Simulation summary

Ti at the (10$\bar{1}$2)[1$\bar{2}$10] symmetric tilt grain boundary of hcp Ru (Γ = 1/0.69 atoms/nm²) was studied in DFT-PBEsol (remark: the same calculation in r2SCAN missed its lab check), where its impurity segregation energy from substitutional solution in bulk ruthenium, energetically most favourable site (negative if bound) equals -0.41 eV.